DFT results

| formula | space group | theory | remark | result |
|---|---|---|---|---|
| Sc2W2C3 | C2/m | r2SCAN | metallic, and in good metals electrons carry most of the heat | Pugh ratio (K/G) 1.38; compressional wave velocity 6.19 km s⁻¹; shear sound velocity 3.76 km s⁻¹; Debye sound velocity vD 4.15 km s⁻¹; Debye temp. 527 K; lower limit of lattice thermal conductivity 1.4 W/(m·K) |
| Mn5SnO8 | P1 | r²SCAN+U | - | mean Mn Bader volume 9.4 Å^3; mean Sn Bader volume 13.4 Å^3; mean O Bader volume 13.2 Å^3 |